## Pt6Ge2Si in P-62m
HSE06 results
remark: doubtful: it includes the strain energy of another functional's geometry
enthalpy of formation: -0.6 eV atom⁻¹

## Ga4Al2Sb3As3 in P-4m2
r2SCAN results
enthalpy of formation: -0.3 eV atom⁻¹

## BaCdSe2O6 in R-3, rhombohedral
r2SCAN results
enthalpy of formation: -1.6 eV atom⁻¹

## Au2AgNiIn2 in P-4m2, tetragonal
HSE06 results
enthalpy of formation: 0.0 eV atom⁻¹

## Ba4H4AtCl3 in I4mm, tetragonal
PBEsol results
enthalpy of formation: -1.5 eV atom⁻¹

## CsO2Cl in C2/c, monoclinic
PBEsol results
enthalpy of formation: -0.8 eV atom⁻¹

## IrCoCuAl in F-43m
PBEsol results
enthalpy of formation: -0.2 eV atom⁻¹

## Nb3CoAl3Si2 in P-62m, hexagonal
LDA results
enthalpy of formation: -0.6 eV atom⁻¹